Simulation summary

formula	symmetry	functional	result
monoclinic AuAlSe2	C2/c	PBEsol+D3	direction-averaged hole mass mh (harmonic mean) 0.519 mₑ
BaTiAs2O8	P-3	SevenNet-0 (machine-learned potential)	frequency of the lowest Γ-point optical mode (negative values denote imaginary frequencies) 59.69 cm⁻¹